Calculated properties

RPBE//rev-vdW-DF2 gives the reaction CH3C(C)CH2* → CH3C(C)CH* + H* on Mo(110) an intrinsic activation energy of the surface step, from the adsorbed reactant of 0.43 eV. RPBE//rev-vdW-DF2 gives the reaction Al(N(CH3)2)2Br* → Al(N(CH3)2)Br* + N(CH3)2* on Al-terminated Al3Ti(110) an intrinsic activation energy of the surface step, from the adsorbed reactant of 0.83 eV and an apparent activation energy relative to the gas-phase reactant of -0.48 eV. optB88-vdW//rev-vdW-DF2 predicts that BO* dissociation to B* and O* on the Ru(0001) surface (remark: the same calculation in rev-vdW-DF2 missed its lab check) has an intrinsic activation energy of the surface step, from the adsorbed reactant of 1.95 eV. rev-vdW-DF2 gives CH$_3$CH$_2$CH$_3$* → CH$_3$CHCH$_3$* + H* on the Mo/Si-terminated (110) surface of tetragonal MoSi$_2$ (remark: this method missed its lab check) an intrinsic activation energy of the surface step, from the adsorbed reactant of 0.99 eV and an apparent activation energy relative to the gas-phase reactant of 0.50 eV. RPBE//rev-vdW-DF2 predicts that the reaction Rh(cyclo[CH2CH2CHCHCH2CHCHCH])(acac)* → Rh(acac)* + cyclo[CH2CH2CHCHCH2CHCHCH]* on Rh(111) (acac: acetylacetonate) (remark: the path may rise further; only an estimate, as no saddle converged) has an intrinsic activation energy of the surface step, from the adsorbed reactant of 1.42 eV. optB88-vdW//rev-vdW-DF2 predicts that the reaction Ti(N(CH3)2)Cp(NH)* → Ti(N(CH3)2)CpN* + H* on N/Ti-terminated TiN(100) (remark: the same calculation in rev-vdW-DF2 missed its lab check) has an intrinsic activation energy of the surface step, from the adsorbed reactant of 1.59 eV. RPBE//rev-vdW-DF2 gives bond cleavage in MoO(NH$_3$)(OH)* yielding MoO$_2$(NH$_3$)* and H* on the Mo/N-terminated (001) facet of β-phase Mo$_2$N an intrinsic activation energy of the surface step, from the adsorbed reactant of 0.80 eV. RPBE//rev-vdW-DF2 predicts that the reaction Ti(N(CH3)2)2Cl* → Ti(N(CH3)2)2* + Cl* on Si-terminated C54-TiSi2(111) has an intrinsic activation energy of the surface step, from the adsorbed reactant of 0.53 eV. optB88-vdW//rev-vdW-DF2 predicts that the splitting of adsorbed Ta(NH$_2$)I into adsorbed Ta(NH)I and one hydrogen adatom on the nitrogen-terminated (10$\bar{1}$1) plane of epsilon-phase TaN (remark: the same calculation in rev-vdW-DF2 missed its lab check) has an intrinsic activation energy of the surface step, from the adsorbed reactant of 0.91 eV.